Calculated properties

When a Si dangling bond (backed by three Si, a centre of the Pb family) near the interface of SiO2 on Si(111) (0.9 Å into the Si from interface 2) is calculated with TASK (remark: one site in one model; the same calculation in HSE06 failed its lab check), the effective correlation energy U (negative for negative-U behavior), charge state 0 is 0.95 eV.
When a Si vacancy near the interface of Si3N4 on Si(001) (1.1 Å into the Si from interface 2, at a site bonded to 2 N + 2 Si) is calculated with HISS (remark: one site in one model; includes a wider rearrangement of the stack; not converged with the cell's size; the same calculation in HSE06 missed its lab check), the effective correlation energy U (negative for negative-U behavior), charge state +1 is -2.53 eV and the effective correlation energy U (negative for negative-U behavior), charge state 0 is 1.04 eV.
When an interstitial O2 molecule in amorphous Ga-Zn oxide (Ga:Zn = 5:1) (at a site beside a void where it rests at charge 0 as a triplet O2 molecule, with O bonded to Zn at 2.46 Å, and O bonded to no metal) is calculated with DD-PBE0 (remark: a learned potential made the glass; not checked against measurements, and a related check on crystals missed; one site in one model), the correlation energy U is 0.08 eV.
We ran TASK on V_Si near the interface of SiO$_2$ on the polar faces of 4H-SiC (0.7 Å into the 4H-SiC from interface 1, the Si face, (0001), of 4H-SiC against SiO2, at a site bonded to 3 C + 1 O) (remark: one site in one model; the defect moves or rebonds away from this site; includes a wider rearrangement of the stack; the same calculation in HSE06 missed its lab check) and found that its effective correlation energy U (negative for negative-U behavior), charge state +1 is 1.45 eV.
We ran HISS on near-interface H interstitial in HfO$_2$/Si(001) (0.3 Å into the Si from interface 1, the upper (001) face of Si against HfO2, bonded to 1 O at charge +1, bonded to 2 Hf at charge -1) (remark: one site in one model; a lower state of another sort isn't counted; its depth differs with its charge; the same calculation in HSE06 missed its lab check) and found that its effective correlation energy U (negative for negative-U behavior), charge state 0 is -3.60 eV.
We ran r2SCAN on interstitial O in amorphous InGaZnO4 of low density (4.75 g/cm³) (at a site where it rests at charge 0 as a peroxide ion, with O bonded to Zn at 1.96 Å, Ga at 2.13 Å, and O bonded to Zn at 2.02 Å, In at 2.16 Å) (remark: a learned potential made the glass; not checked against measurements, and a related check on crystals missed; a single hole may be bound too weakly; one site in one model) and found that its correlation energy U is 0.61 eV.
We ran HISS on V_O defect in the interface region of a-Hf$_{0.5}$Zr$_{0.5}$O$_2$ on a-SiO$_2$ (2.7 Å into the amorphous Hf0.5Zr0.5O2 from interface 1, at a site bonded to 2 Hf + 1 Zr) (remark: one site in one model; includes a wider rearrangement of the stack; not converged with the cell's size; a lower structure may be missing; the same calculation in HSE06 missed its lab check) and found that its effective correlation energy U (negative for negative-U behavior), charge state +1 is -0.39 eV.
We ran HISS on V_O defect in the interface region of a-SiO$_2$ on a-InGaZnO$_4$ (4.3 Å into the amorphous InGaZnO4 from interface 2, at a site bonded to 4 Zn) (remark: one site in one model; a nearby site is lower; a lower state of another sort isn't counted; includes a wider rearrangement of the stack; not converged with the cell's size; a lower structure may be missing; the same calculation in HSE06 missed its lab check) and found that its effective correlation energy U (negative for negative-U behavior), charge state +1 is -0.71 eV.
When the N_O defect in a-In-Ga-Zn-O with a cation ratio of In:Ga:Zn = 1:2:1 (at an O site originally bonded to Ga at 1.86 Å, In at 2.06 Å, In at 2.16 Å) is calculated with HSE06 (relaxed in HSE06) (remark: a learned potential made the glass; not checked against measurements, and a related check on crystals missed; one site in one model; may include the glass's own relaxation), the correlation energy U is 0.31 eV.
When a Si vacancy near the interface of SiO2 on Si0.75Ge0.25(110) strained to Si (4.5 Å into the Si0.75Ge0.25 from interface 2, at a site bonded to 1 Ge + 3 Si) is calculated with TASK (remark: one site in one model; a broken-symmetry spin state; the same calculation in HSE06 missed its lab check), the effective correlation energy U (negative for negative-U behavior), charge state 0 is 0.75 eV.
When near-interface V_O, monoclinic HfO$_2$(001) on amorphous SiO$_2$ (4.6 Å into the amorphous SiO2 from interface 2, at a site bonded to 2 Si) is calculated with r2SCAN (remark: one site in one model; not converged with the cell's size; the same calculation in HSE06 missed its lab check), the effective correlation energy U (negative for negative-U behavior), charge state +1 is -0.86 eV.
When interstitial O in amorphous In-Ga oxide (In:Ga = 3:1) (at a site where it rests at charge 0 as a peroxide ion, with O bonded to In at 2.09 Å, In at 2.23 Å, and O bonded to In at 2.20 Å, In at 2.22 Å) is calculated with DD-PBE0 (remark: a learned potential made the glass; not checked against measurements, and a related check on crystals missed; a single hole may be bound too weakly; one site in one model), the correlation energy U is -0.80 eV.
We ran HISS on V_O defect in the interface region of SiO$_2$ on GaN(1$\bar{1}$00) (5.4 Å into the amorphous SiO2 from interface 2, at a site bonded to 2 Si) (remark: one site in one model; the same calculation in HSE06 missed its lab check) and found that its effective correlation energy U (negative for negative-U behavior), charge state +1 is -0.64 eV.
We ran DD-PBE0 on interstitial O in amorphous Ga2O3 (at a site where it rests at charge 0 as a peroxide ion, with O bonded to Ga at 1.95 Å, Ga at 1.97 Å, and O bonded to Ga at 1.91 Å, Ga at 2.03 Å) (remark: a learned potential made the glass; not checked against measurements, and a related check on crystals missed; a single hole may be bound too weakly; one site in one model) and found that its correlation energy U is -0.57 eV.
We ran TASK on an N vacancy near the interface of Al$_{0.25}$Ga$_{0.75}$N strained in-plane to the GaN(0001) lattice (0.9 Å into the GaN from interface 2, the N face, (000-1), of GaN against Al0.25Ga0.75N, at a site bonded to 1 Al + 3 Ga) (remark: one site in one model; the same calculation in HSE06 missed its lab check) and found that its effective correlation energy U (negative for negative-U behavior), charge state +2 is -0.32 eV, its effective correlation energy U (negative for negative-U behavior), charge state +1 is 2.88 eV and its effective correlation energy U (negative for negative-U behavior), charge state 0 is 0.16 eV.
When V_O defect in the interface region of Al$_2$O$_3$ on Al$_{0.25}$Ga$_{0.75}$N(0001) (3.6 Å into the amorphous Al2O3 from interface 1, the Ga face, (0001), of Al0.25Ga0.75N against Al2O3, at a site bonded to 3 Al) is calculated with HISS (remark: one site in one model; includes a wider rearrangement of the stack; not converged with the cell's size; a lower structure may be missing; the same calculation in HSE06 missed its lab check), the effective correlation energy U (negative for negative-U behavior), charge state +1 is 0.03 eV.